{"compound": "clean (0001)-oriented α-Al2O3 surface", "system": "surface Al atom (bonded to 3 O, and to Cl of the adsorbate; 0.3 Å above the adsorbate-free surface's top heavy atom) beside intact adsorbed SiH3Cl, coverage 0.73 per nm²", "method": "PBEsol ΔSCF on r2SCAN+rVV10 geometries", "remark": "its lab check passed, but had no case like this; partly dissociated, with a bond stretched by over 18%; its calibration, in a metal, may not carry over; at best metastable, as a reacted form is lower; a bond of the surface opens", "BE(Al 2p3/2) relative to E_vac of the surface prior to adsorption (single-line experimental calibration) [eV]": 78.29}
{"compound": "clean AlN(10-10) surface", "system": "surface Al atom (bonded to 3 N, and to N of the adsorbate; 0.1 Å above the adsorbate-free surface's top heavy atom; one of 3 alike) beside reacted Hf(NEtMe)4 (split into C9H24HfN3 (on Al and N) and C3H8N (on Al)), coverage 0.59 per nm²", "method": "HSE06 ΔSCF on r2SCAN+rVV10 geometries", "remark": "its lab check passed, but had no case like this; its calibration, in a metal, may not carry over; other products may be lower", "BE(Al 2p3/2) relative to E_vac of the surface prior to adsorption (single-line experimental calibration) [eV]": 77.85}